Calculated properties

Calculations on ZrNbGa (I4/mmm) with SevenNet-0 (machine-learned potential) yield an atomic volume of 19.3 Å3/atom.
Calculations on a vanadium-for-chromium substitution in rhombohedral CrMn$_3$Mo$_2$ (R-3m) (1 in 4) with DFT-r2SCAN yield a unit-cell edge length a of 4.751 Å, a lattice constant c of 11.41 Å, an avg. dopant–NN distance (6 neighbors) of 2.367 Å and a change in average atomic volume of 0.579 %.